TaNbO5 [I4mm], at 8 GPa
functional: DFT (PBEsol)
volume: 17.9 Å³/atom

molybdenum tungsten sulfide MoW3S8 [Imm2]
functional: GFN1-xTB (tight binding)
hole mass (harmonic mean over directions): 0.753 m_e

LuAuSn intermetallic [F-43m], uniaxial [001] strain of +0.8%
functional: PET-OMAD-S (machine-learned potential)
energy relative to the unstrained cell: 0.416 meV/atom
uniaxial stress, positive in tension: 0.715 GPa

CoPdNi2 intermetallic [Pmm2], (010) biaxial strain, ε = -2.4%
functional: DFT (PBEsol)
net magnetic moment: 0.85 μB/atom

indium gallium phosphide InGaP2 [P-4m2], constrained to the InGaAs2 lattice
functional: PET-OMAD-S+D3(BJ) (machine-learned potential)
elastic constant C44: 41.58 GPa
Poisson's ratio (Hill average): 0.197
longitudinal speed of sound in a polycrystal: 4.635 km/s
transverse speed of sound in a polycrystal: 2.846 km/s
elastic Debye temperature: 321.5 K

calcium barium titanium oxide CaBaTi2O6 [P4/mmm]
functional: DFT (LDA)
theoretical band gap: 1.73 eV

InSbSe3 [R3m], (0001) biaxial strain, ε = +1.5%
functional: PBEsol+D3
mean electron effective mass: 0.33 m_e

NiInSn2 intermetallic [P-6m2]
functional: MACE-MPA-0 (machine-learned potential)
shear modulus (Hill average): 17.42 GPa
Young's modulus (Hill average): 47.35 GPa
elastic constant C11: 81.67 GPa
elastic constant C12: 50.02 GPa
elastic constant C13: 45.17 GPa
elastic constant C33: 64.95 GPa

ZnIn2SnO6 [P-6m2], at 5 GPa
functional: DFT (LDA)
volume: 12.1 Å³/atom

lanthanum yttrium lutetium oxide LaYLu2O6 [P4/mmm]
functional: DFT (r2SCAN)
density: 7.532 g/cm³
mean distance to the nearest neighbour: 2.268 Å
lattice constant a: 4.204 Å
lattice constant c: 8.405 Å
mean distance from the Lu site to its 6 nearest neighbours: 2.102 Å

BaNCTeCl [P21/m]
functional: SevenNet-l3i5 (machine-learned potential)
volume: 28.4 Å³/atom

Cr2Tl intermetallic [I4/mmm], uniaxially strained by +1.5% along [001], zero transverse strain
functional: DFT (PBE)
remark: without LO-TO splitting
highest zone-center phonon frequency: 321 cm-1

Ni [Fm-3m]
functional: DFT (PBE)
lattice constant a: 3.516 Å
density: 8.965 g/cm³
mean distance to the nearest neighbour: 2.487 Å
shortest distance from Ni to its first shell of neighbours: 2.487 Å
longest distance from Ni to its first shell of neighbours: 2.487 Å
measured: a = 3.52 Å, density 8.9 g/cm³ (fibre)

Cu [Fm-3m], uniaxial [111] strain of +2%
functional: EAM (force field)
energy relative to the unstrained cell: 3.022 meV/atom
uniaxial stress, positive in tension: 4.202 GPa

SnSrHfTiO6 [Pmm2]
functional: LDA+U
hole mass (harmonic mean over directions): 0.548 m_e

magnesium mercury telluride Mg2Hg3Te5 [Imm2]
functional: LAK
theoretical band gap: 0.83 eV

V7NiO12F4 [Cm]
functional: PBE+U
largest spin moment on one atom: 1.860 μB

Co2AgCu intermetallic [R3m]
functional: DFT (PBEsol)
lattice constant a: 2.597 Å
lattice constant c: 25.34 Å
density: 9.738 g/cm³
mean distance to the nearest neighbour: 2.466 Å
shortest distance from Cu to its first shell of neighbours: 2.520 Å
longest distance from Cu to its first shell of neighbours: 2.728 Å

MgCdSe2 [R3m]
functional: DFT (PBE)
lowest optical phonon at the zone centre (negative if imaginary): 44.60 cm⁻¹

MgPbSSe [R3m]
functional: DFT (PBE)
bulk modulus: 57 GPa

Au3AsSe3 [R3c]
functional: SevenNet-l3i5+D3(BJ) (machine-learned potential)
elastic constant C44: 17.44 GPa
Poisson's ratio (Hill average): 0.353
longitudinal speed of sound in a polycrystal: 2.414 km/s
transverse speed of sound in a polycrystal: 1.149 km/s
elastic Debye temperature: 136.0 K

Mo2S2SeTe [P3m1], (0001) biaxial strain, ε = -1%
functional: hybrid DFT (HSE06)
theoretical band gap: 0.88 eV

MoSTe [P3m1], (0001) biaxial strain, ε = +1%
functional: PBE+rVV10L
density of states within about 0.4 eV of the Fermi level: 0.119 states/eV per atom

NiCu7In4 intermetallic [P-3m1], at 12 GPa
functional: DFT (r2SCAN)
lattice constant a: 4.208 Å
lattice constant c: 10.54 Å
density: 9.896 g/cm³
mean distance to the nearest neighbour: 2.560 Å
shortest distance from Cu to its first shell of neighbours: 2.531 Å
longest distance from Cu to its first shell of neighbours: 3.005 Å

α-B6O
functional: r²SCAN+rVV10
mean electron effective mass: 0.33 m_e

CrPCl, free-standing 2D crystal, in-plane uniaxial ε = +1%, ⊥ shortest lattice translation
functional: HSEsol
remark: doubtful
electron affinity: 5.31 eV

PbSi2C3 [P3m1], at 6 GPa
functional: DFT (PBEsol)
lowest optical phonon at the zone centre (negative if imaginary): 101.0 cm⁻¹

ZrOS [P213], +0.75% biaxial strain in the (001) plane
functional: DFT (PBEsol)
theoretical band gap: 2.32 eV

strontium indium titanium oxide SrIn2TiO6 [R32]
functional: AM05
remark: doubtful
hole mass (harmonic mean over directions): 1.921 m_e

HfTa4C5 [C2/m], -1.6% uniaxial strain along [010]
functional: PET-MAD-S 1.6 (machine-learned potential)
volume: 11.3 Å³/atom

fluorite-type CoSi2 [Fm-3m]
functional: SCAN
bulk modulus: 196 GPa
measured: CoSi2 (Fm-3m): bulk modulus 158 GPa (298 K, 660 Å film on Si(100), from fitted C11 and C12, Brillouin scattering)

monoclinic NaOH, (001) biaxial strain, ε = -2%
functional: DFT (r2SCAN)
remark: without LO-TO splitting
highest zone-center phonon frequency: 3810 cm-1